B-doped ZnO (P63mc, 1.39% of Zn sites substituted, 5.9×10²⁰ cm⁻³), periodically doped with neutral impurities, r2SCAN cell parameters from before doping, excluding SOC by LAK on r2SCAN geometries (remark: not checked against measurements) -> doping shift ΔE<sub>v</sub> of the lowest-energy component of the split VB edge -0.290 eV, weight of the lowest split VBM level in the spectral function 12 %, shift caused by doping in the second lowest of the levels split from the top of the valence band 0.009 eV, share of the valence-band-edge spectral weight in the second-lowest split level 80 %